* H-covered Ge(001)-2×1, reaction Cl(g) + H* → HCl(g) (abstraction by a radical) at a surface Ge atom, 2.56 nm² cell: RPBE//r2SCAN+rVV10 (remark: not checked against measurements; an electron probably moves on adsorption; other bonds change too; the surface has already gained unpaired spins) ΔE_ads before reaction (negative if bound) -1.41 eV
* fivefold site on the (100) surface of ScF₃, ligand transfer F* + Si(CH3)3(NMe2) → NMe2* + SiF(CH3)3, which hands NMe2 to a top Sc atom (originally bonded to 5 F), surface unit cell of 1.62 nm²: rev-vdW-DF2//r2SCAN+rVV10 (remark: not checked against measurements) adsorption energy of the reactant in the initial state, negative when bound -1.40 eV, ΔE from separated reactants to adsorbed products, prior to desorption -0.29 eV, energy change of reaction at infinite separation of reactants and products, using the lowest-energy form of the surface found 0.14 eV
* fluorinated α-Al₂O₃(0001), θ(F) = 10.2 nm⁻², ligand transfer F* + Si(CH3)3(NMe2) → NMe2* + SiF(CH3)3, which hands NMe2 to a top Al atom (originally bonded to 2 O and 2 F), surface unit cell of 1.37 nm²: rev-vdW-DF2//r2SCAN+rVV10 (remark: not checked against measurements; the starting site has a lower form) adsorption energy of the reactant in the initial state, negative when bound -1.35 eV, reaction energy ΔE = E(separated products) − E(separated reactants) -0.27 eV, ΔE from separated reactants to adsorbed products, prior to desorption -0.35 eV, energy of the desorbed gaseous product relative to its adsorbed state 0.08 eV
* a-Si₂N₂O slab carrying 1.7 NH₂, 3.4 OH and 3.4 NH per nm² of surface, etch step (*NH)(*O)Si(OH)2 + H2O(g) → (*O)Si(OH)3 + *NH2 (H2O breaking the Si-N back bond; once the site has reacted with 1 H2O), Si site, reactant r(Si-O) = 1.62, 1.63, 1.66 Å and r(Si-N) = 1.71 Å, rupture of the 1.71 Å bond, A_cell = 1.18 nm²: HSE06-D3(BJ)//r2SCAN+rVV10 (remark: not checked against measurements; one patch of a glass that a learned potential made; one site of one small amorphous model; the surface is metastable, as it has a lower form) energy of adsorption before reaction (negative = favourable) -0.73 eV, E(product) − E(separated reactants) at the best site found 0.82 eV
* (101)-oriented alpha-cristobalite SiO₂ with a silanol number of 4.9 OH/nm2 (all single silanols), reaction O-SiH(OH)2* + H2O → O-Si(OH)3* + H2 (co-reactant's ligand exchange; following O-H* + SiH(NMe2)3 → O-SiH(NMe2)2* + HNMe2 and then O-SiH(NMe2)2* + H2O → O-SiH(NMe2)(OH)* + HNMe2 and then O-SiH(NMe2)(OH)* + H2O → O-SiH(OH)2* + HNMe2; the grafted Si is bonded to one O of the surface), 1.63 nm² surface cell: HSE06-D3(BJ)//r2SCAN+rVV10 (remark: not checked against measurements) pre-reaction adsorption energy (negative = energetically favorable) -0.74 eV, reaction energy after byproduct desorption, relative to the separated reactants -0.78 eV, E_rxn at the preferred site among those considered (non-interacting reactants to non-interacting products) -0.92 eV, reaction energy ΔE_r before product desorption, referenced to the separated reactants -0.90 eV, energy change on desorption of the product molecule (adsorbed → gas) 0.12 eV
* Si0.5Ge0.5(100), with OH on each dimer's Si and H on its Ge, on alternate sides of the row, etch step (*Ge)2(*GeH)Si(OH) + H2O(g) → (*Ge)(*GeH)Si(OH)2 + *GeH (H2O breaking the Si-Ge back bond), at the Si that starts bonded to O at 1.66, Ge at 2.38, Ge at 2.39 and Ge at 2.46 Å, whose 2.39 Å bond breaks, 1.22 nm² cell: RPBE//r2SCAN+rVV10 (remark: not checked against measurements; one random arrangement of the alloy) energy of adsorption before reaction (negative = favourable) -0.20 eV, reaction energy from separated reactants to product 0.10 eV, E(product) − E(separated reactants) at the best site found 0.05 eV
* a-Si₃N₄ with 4.3 NH₂/nm² and 4.3 NH/nm², etch step (*N)2SiF2 + HCl(g) → (*N)SiClF2 + *NH (HCl breaking the Si-N back bond; once the site has reacted with 1 HF), reacting Si: initial d(Si-F) = 1.59, 1.60 Å, d(Si-N) = 1.71, 1.73 Å, 1.71 Å bond broken, 1.16 nm² supercell: r2SCAN+rVV10 (remark: not checked against measurements; a proton is already shared or passed in the adsorbed state; one patch of a glass that a learned potential made; one site of one small amorphous model; the surface is metastable, as it has a lower form) energy of adsorption before reaction (negative = favourable) -0.99 eV
* pristine (101̄0) facet of hexagonal wurtzite ZnO, etch step SOCl2(g) → Cl (on 2 Zn) + SOCl (on 1 O and 1 Zn), with the surface's Zn-O formed, and Zn-O parted (SOCl2 breaking its S-Cl bond), 1.34 nm² supercell: rev-vdW-DF2//r2SCAN+rVV10 (remark: not checked against measurements) energy of adsorption before reaction (negative = favourable) -0.65 eV
* H/Si(100)-(2×1) with H-Si-Si-H dimers, etch step (*Si)2(*SiH)Si• + CHF3(g) → (*Si)2(*SiH)SiF + CHF2(g) (the dangling bond taking F from CHF3), 1.18 nm² supercell: HSE06-D3(BJ)//r2SCAN+rVV10 (remark: not checked against measurements) energy of adsorption before reaction (negative = favourable) -0.17 eV, reaction energy ΔE_r (free reactants → free products) -0.22 eV, reaction energy before product desorption (relative to isolated reactants) -0.37 eV, energy required to desorb the volatile reaction product 0.15 eV
* HfF4(100), ligand transfer F* + Sn(CH3)4 → CH3* + SnF(CH3)3, which hands CH3 to a top Hf atom (originally bonded to 6 F), 1.52 nm² cell: RPBE//r2SCAN+rVV10 (remark: not checked against measurements) adsorption energy of the reactant in the initial state, negative when bound 0.64 eV, reaction energy ΔE = E(separated products) − E(separated reactants) 1.23 eV, ΔE from separated reactants to adsorbed products, prior to desorption 0.84 eV, energy of the desorbed gaseous product relative to its adsorbed state 0.40 eV
* GaN(101̄0) surface with one NH₂ bonded to each topmost Ga atom and one H to each topmost N atom, reaction N-H* + TiCl4 → N-TiCl3* + HCl (first ligand exchange), 0.99 nm² surface cell: rev-vdW-DF2//r2SCAN+rVV10 (remark: not checked against measurements) pre-reaction adsorption energy (negative = energetically favorable) -1.60 eV, reaction energy after byproduct desorption, relative to the separated reactants -0.50 eV, reaction energy ΔE_r before product desorption, referenced to the separated reactants -0.98 eV, energy change on desorption of the product molecule (adsorbed → gas) 0.48 eV
* clean MgO(100) surface, etch step CCl4(g) → CCl3 (on 2 Mg) + Cl (on 2 Mg), where the CCl3 is held only through its Cl, with no bond from its C to the surface (CCl4 breaking its C-Cl bond), 1.41 nm² supercell: RPBE//r2SCAN+rVV10 (remark: not checked against measurements) energy of adsorption before reaction (negative = favourable) 0.26 eV
* Ge(111), with one H on each top Ge atom, etch step (*Ge)GeF3 + HCl(g) → *GeH + GeClF3(g) (HCl breaking the last Ge-Ge back bond; once the site has reacted with 2 HF), 1.25 nm² cell: HSE06-D3(BJ)//r2SCAN+rVV10 (remark: not checked against measurements) energy of adsorption before reaction (negative = favourable) -0.33 eV
* monoclinic HfO₂(1̄11) ALD starting surface with 2.3 terminal hydroxyls and 2.3 bridging hydroxyls (OH) per nm², reaction O-H* + Ni(iPr-amd)2 → O-Ni(iPr-amd)* + HiPr-amd (first ligand exchange; iPr-amd = N,N'-diisopropylacetamidinato), surface cell area 1.31 nm²: rev-vdW-DF2//r2SCAN+rVV10 (remark: not checked against measurements; crowded by its periodic images) ΔE_ads before reaction (negative if bound) -1.32 eV
* β-ZrF₄ (100) surface, ligand transfer F* + SiCl4 → Cl* + SiFCl3, which hands Cl to a top Zr atom (originally bonded to 6 F; already with 1 Cl in place of as many F), surface unit cell of 1.54 nm²: ωB97M-V//r2SCAN+rVV10 (remark: not checked against measurements) adsorption energy of the reactant in the initial state, negative when bound -0.58 eV, reaction energy ΔE = E(separated products) − E(separated reactants) -0.06 eV, ΔE from separated reactants to adsorbed products, prior to desorption -0.53 eV, energy of the desorbed gaseous product relative to its adsorbed state 0.47 eV
* hydrogen-covered AlN(0001), reaction InCH3(g) + H* → InH(CH3)* (insertion in a surface bond) at a surface Al atom, H on 3 of every 4 surface atoms, 1.00 nm² slab cell: RPBE//r2SCAN+rVV10 (remark: not checked against measurements) ΔE_ads before reaction (negative if bound) -1.86 eV